DFT results

When decohesion between adjacent (001) planes in tetragonal SiO2 in P41212 (α-cristobalite structure, cut between atomic planes 0.79 Å apart, with O outermost on both sides) is calculated with r2SCAN meta-GGA, the cleavage stress σ at an opening of 0.15 Å (unrelaxed) is 30.4 GPa, the cleavage stress σ at an opening of 0.3 Å (unrelaxed) is 44.8 GPa, the cleavage stress σ at an opening of 0.45 Å (unrelaxed) is 49.2 GPa, the cleavage stress σ at an opening of 0.6 Å (unrelaxed) is 47.8 GPa, the cleavage stress σ at an opening of 0.8 Å (unrelaxed) is 41.7 GPa and the cleavage stress σ at an opening of 1.05 Å (unrelaxed) is 32.0 GPa.
When (111) cleavage through a layer of substitutional Y on Rh sites in cubic Rh in Fm-3m (yttrium sheet concentration 4.0/nm², equivalent to 1 in every 4 primitive planar cells, neutral supercell, split at an interlayer distance of 2.19 Å) is calculated with r2SCAN meta-GGA (remark: r2SCAN probably overstates the clean faces' magnetism), the cleavage stress σ at an opening of 0.25 Å (unrelaxed) is 23.9 GPa, the cleavage stress σ at an opening of 0.45 Å (unrelaxed) is 28.9 GPa, the cleavage stress σ at an opening of 0.5 Å (unrelaxed) is 29.1 GPa, the cleavage stress σ at an opening of 0.65 Å (unrelaxed) is 28.1 GPa, the cleavage stress σ at an opening of 0.9 Å (unrelaxed) is 23.9 GPa and the cleavage stress σ at an opening of 1.4 Å (unrelaxed) is 14.4 GPa.